DFT results

double perovskite Ba2CaTeO6, holes by r²SCAN+SOC → Seebeck coefficient α for a doping density of 1e+18/cm³ at room temperature 758 uV/K, Seebeck coefficient α for a doping density of 1e+19/cm³ at room temperature 560 uV/K, Seebeck coefficient α for a doping density of 1e+20/cm³ at room temperature 363 uV/K, Seebeck coefficient α for a doping density of 1e+21/cm³ at room temperature 174 uV/K
FeB-type thorium monosilicide by r²SCAN → resistivity temperature coefficient α at room temperature 0.37 % per K, ρ(77 K) 9.7 μΩ·cm, 8 nm wire resistivity at room temperature along the best of three axes 72 μΩ·cm, current-weighted MFP at room temperature 4.6 nm, transport relaxation time τ_tr (Drude model, 300 K) 10 fs, κ_e (Wiedemann–Franz, 300 K) 12 W/(m K)
Li5NBr2 [Immm, orthorhombic] by r²SCAN → formation energy relative to the convex hull 0.0 meV atom⁻¹, cohesive energy per atom 3.04 eV per atom, mass density 2.52 g/cm³
Hf2ON2 [I4/mmm, tetragonal] by r²SCAN → temperature derivative of the valence band maximum energy at room temperature without thermal expansion 0.10 meV/K, zero-point renormalization of the valence band maximum at fixed lattice parameters 127 meV, valence band edge shift at room temperature (fixed lattice) 144 meV